Computed values

Within PBEsol on r2SCAN geometries, Sc on the Ta site (ScTa) in tantalum nitride (TaN) [P-62m] (most stable of the symmetry-inequivalent sites) (remark: not checked against measurements; may not be converged with the cell's size) is found to have a Sc impurity formation energy, referenced to bulk Sc and bulk Ta of -1.86 eV.